Computed values

At the HISS level, NiCo2La6 (P-31m, #162) shows a density of states within about 0.2 eV of the Fermi energy of 0.663 states/eV per atom.

At the HSE level, CrMo6Ta (Cmmm, #65) shows a theoretical Eg of 0.00 eV.

According to GGA-PBEsol, Al2SbP (I-42d, #122) has a volume of 25.7 Å³ per atom.

At the LDA (VWN) level, indium(III) antimonide (P63/mmc, #194) (P = 1 GPa) (remark: doubtful) shows an average electron speed at the Fermi level of 8.516 10⁵ m/s.

At the optB88-vdW level, Zn5SnSe5Te (P3m1, #156) shows a volume of 25.6 Å³ per atom.

According to GGA-PBEsol, Y5Si2O12 (C2/m) (on the lattice of Y5Ge2O12) has a density of states within about 0.4 eV of the Fermi energy of 0.572 states/eV per atom.

According to G0W0+BSE, C10H16N2O2 (P-1, #2) has an exciton binding energy (lowest direct state) of 1.435 eV, an E_opt (first bright exciton) of 3.910 eV and a n_BSE(589 nm) of 1.737.

At the rev-vdW-DF2 level, zirconium molybdate (P-3m1, #164) (P = 1.5 GPa) (remark: doubtful) shows a me* of 0.86 m₀.